Simulation summary

r2SCAN+rVV10 with HSE06 band edges run on film of Cmcm CrB(111) on F-43m ZnS(110) (remark: this method failed a lab check: a barrier's change between two metals on one substrate) finished: Schottky barrier Φn = 0.95 eV, Schottky barrier Φp = 2.45 eV
r2SCAN+rVV10 with HSE06 band edges run on R-3c LaAlO3(10-14)/F-43m SiGe(110) heterojunction finished: band offset VBM(LaAlO3) − VBM(SiGe) = -4.79 eV, band offset CBM(LaAlO3) − CBM(SiGe) = -0.55 eV
r2SCAN meta-GGA run on Fe3Cu electrode on amorphous SiO2 (remark: a learned potential made the glass) finished: Φm,eff = 4.080 eV, work function of the metal surface exposed by separating the interface = 4.184 eV, W_sep (unrelaxed) = 0.867 J/m²
r2SCAN with HSE06 band edges run on Ta2C/InAlAs2(001) contact (remark: this method failed its lab check) finished: Schottky barrier Φn = 0.56 eV, Schottky barrier Φp = 0.80 eV
r2SCAN meta-GGA run on Ca2N/AlGaN2(000-1) contact finished: interfacial energy γ = 0.82 J/m²
r2SCAN meta-GGA run on RhPb2/F-terminated diamond(001) contact finished: interfacial energy γ = -3.89 J/m²
r2SCAN+rVV10 with HSE06 band edges run on Pmmm KAuO2(010) on F-43m CdS(100) finished: band offset VBM(KAuO2) − VBM(CdS) = -0.45 eV, band offset CBM(KAuO2) − CBM(CdS) = 0.34 eV
r2SCAN meta-GGA run on interstitial Na atom at the Si0.5Ge0.5-on-Si(001) interface, incorporated dose: 1.69x10^14 at/cm2 (remark: the alloy is an ordered stand-in) finished: segregation energy from bulk Si = -0.22 eV, interfacial segregation energy relative to bulk Si0.5Ge0.5 = 0.02 eV, site energy inside Si0.5Ge0.5 with respect to that inside Si = -0.24 eV
r2SCAN+rVV10 run on Im-3m Ta(110) on Fm-3m Pt(111) finished: W_sep = 6.10 J/m², shortest nearest-neighbor distance across the interface = 2.48 Å, V_CPD = -0.97 eV
r2SCAN with HSE06 band edges run on ScNiGa2/AlGaN2(000-1) contact (remark: this method failed its lab check) finished: Schottky barrier Φn = 2.07 eV, Schottky barrier Φp = 2.11 eV
r2SCAN+rVV10 run on Pm-3n Nb3Sn(110)/Ima2 Ca2Ga2O5(010) (remark: this method failed a lab check: work of separation) finished: W_sep = 3.16 J/m²
r2SCAN+rVV10 run on 1L-MoTe2 in contact with As(01-12) finished: Wad (unrelaxed) = 0.360 J/m², monolayer–substrate separation = 3.488 Å, WF of the contact = 4.483 eV, vacuum level shift on adding the 2D layer = -0.107 eV
HSE06+SOC run on interface of In0.25Ga0.75As0.625P0.375 with Ga0.875In0.125As, coherently strained to (001)-oriented GaAs finished: band offset CBM(In0.125Ga0.875As) − CBM(In0.25Ga0.75As0.625P0.375) = -0.123 eV, band offset VBM(In0.25Ga0.75As0.625P0.375) − VBM(In0.125Ga0.875As) = -0.167 eV, calculated energy gap of In0.25Ga0.75As0.625P0.375 = 1.380 eV, calculated energy gap of Ga0.875In0.125As = 1.089 eV
r2SCAN+rVV10 run on R-3m Bi2Te3(0001) on I41/a SrZnF4(001) finished: W_sep = 0.25 J/m², shortest nearest-neighbor distance across the interface = 3.13 Å, interfacial dipole shift = -0.26 eV
r2SCAN meta-GGA run on Ag–Ir bimetal interface finished: interface energy = 1.067 J/m², work of separation W_sep = 2.364 J/m²
a dielectric-dependent hybrid+SOC run on interface of β-Al0.75In0.5Ga0.75O3 with β-Ga1.75Al0.25O3, coherently strained to (010)-oriented β-Ga2O3 (remark: this method failed a lab check: barrier for holes) finished: band offset VBM(β-Al0.75In0.5Ga0.75O3) − VBM(β-Ga1.75Al0.25O3) = 0.016 eV
r2SCAN+rVV10 run on F-43m CdS(110)/Fm-3m K2SiF6(110) finished: W_sep = 0.33 J/m², shortest nearest-neighbor distance across the interface = 2.49 Å, interfacial dipole shift = 0.70 eV
a dielectric-dependent hybrid+SOC run on interface of PbSnO3 with PbZrO3, coherently strained to (001)-oriented PbZrO3 finished: band offset VBM(PbSnO3) − VBM(PbZrO3) = -0.354 eV, calculated energy gap of PbSnO3 = 2.981 eV, calculated energy gap of PbZrO3 = 3.495 eV
r2SCAN+rVV10 run on Au(001) bonded to PdSi(111) finished: W_sep = 2.30 J/m², min(W_sep, 2γ_metal) = 2.30 J/m², equilibrium wetting angle θeq = 49 deg, equilibrium interfacial distance d0 = 1.74 Å
r2SCAN+rVV10 with HSE06 band edges run on P4/nmm LaCuOSe(101)/R-3m KNdTe2(0001) heterojunction (remark: 4f levels left out) finished: band offset VBM(LaCuOSe) − VBM(KNdTe2) = -0.19 eV, band offset CBM(LaCuOSe) − CBM(KNdTe2) = 0.85 eV
r2SCAN+rVV10 run on I4/mmm TaNi2(001)/R-3m LaCuO2(01-12) (remark: this method failed a lab check: work of separation) finished: W_sep = 1.98 J/m²
r2SCAN+rVV10 run on P-3m1 Sb2Te(0001)/Fm-3m MnSe(100) (remark: this method failed a lab check: work of separation) finished: W_sep = 0.46 J/m²
r2SCAN+rVV10 with HSE06 band edges run on Pm-3m LaPd3(111) on Fm-3m BaTe(100) (remark: this method failed a lab check: a barrier's change between two metals on one substrate) finished: Schottky barrier Φn = 0.57 eV, Schottky barrier Φp = 1.47 eV
r2SCAN meta-GGA run on interfacial Ga occupying the Si site in the C54-TiSi2(311)/Si(111) contact, incorporated dose: 0.43x10^14 at/cm2 (remark: an idealized interface; this method failed its lab check) finished: ΔΦBn (doped − undoped) = 0.05 eV
r2SCAN+rVV10 run on Pnma NiSi(011) on P63/mmc BN(0001) (remark: this method failed a lab check: work of separation) finished: W_sep = 0.37 J/m²
r2SCAN+rVV10 run on Cu(111) on YF3(001) (β-YF3 structure) (remark: this method failed a lab check: a work of adhesion's change between two substrates) finished: W_sep = 0.62 J/m², min(W_sep, 2γ_metal) = 0.62 J/m², equilibrium wetting angle θeq = 132 deg
HSE06 with r2SCAN's spin-orbit shift run on bilayer with W0.25Mo0.75Te2 on top of MoS2 finished: calculated energy gap of MoS2 = 2.074 eV, calculated energy gap of W0.25Mo0.75Te2 = 1.328 eV
a dielectric-dependent hybrid+SOC run on Sr0.5Pb0.5SnO3/BaSn0.25Ti0.75O3 on GdScO3(001) finished: band offset VBM(Sr0.5Pb0.5SnO3) − VBM(BaSn0.25Ti0.75O3) = 0.537 eV, calculated energy gap of Sr0.5Pb0.5SnO3 = 3.392 eV, calculated energy gap of BaSn0.25Ti0.75O3 = 3.521 eV
HSE06+SOC run on GaAs0.875P0.125/AlAs0.6875P0.3125 on GaAs(001) finished: band offset CBM(AlAs0.6875P0.3125) − CBM(GaAs0.875P0.125) = -0.129 eV, band offset VBM(GaAs0.875P0.125) − VBM(AlAs0.6875P0.3125) = 0.658 eV, calculated energy gap of GaAs0.875P0.125 = 1.401 eV, calculated energy gap of AlAs0.6875P0.3125 = 1.930 eV
r2SCAN meta-GGA run on Au alloyed with Cu (T = 400 K) finished: grain boundary segregation free energy = -0.074 eV, E_seg at the most stable site = -0.015 eV, misfit volume ΔV = -5.106 Å^3
r2SCAN meta-GGA run on ScPd2Ga/InAlAs2(110) contact finished: interfacial energy γ = 0.61 J/m²
HSE06+SOC run on interface of In0.625Al0.375As0.6875Sb0.3125 with Ga0.5625Al0.4375Sb, coherently strained to (001)-oriented InAs finished: band offset CBM(Al0.4375Ga0.5625Sb) − CBM(In0.625Al0.375As0.6875Sb0.3125) = 0.678 eV, band offset VBM(In0.625Al0.375As0.6875Sb0.3125) − VBM(Al0.4375Ga0.5625Sb) = -0.332 eV, calculated energy gap of In0.625Al0.375As0.6875Sb0.3125 = 0.767 eV, calculated energy gap of Ga0.5625Al0.4375Sb = 1.113 eV